DFT results

Within SevenNet-l3i5 (machine-learned potential), TiSiC2 (P3m1) is found to have a c44 of 34.00 GPa, a VRH Poisson's ratio of 0.351, a longitudinal sound velocity v_l (polycrystalline) of 8.299 km s⁻¹, a shear sound speed (polycrystalline) of 3.978 km s⁻¹ and a θ_D from elastic constants of 585.7 K.